formula  system  method  remark  coating-induced work function change [eV]
clean silver (111) surface  ordered monolayer of the phosphonic acid C18H39O3P (R-PO(OH)2 → RPO3* + H2, R = octadecyl), 3.97 molecules per nm², 2 per cell  BEEF-vdW on rev-vdW-DF2 geometries  this kind of calculation missed its lab check; such changes were mostly too negative  0.69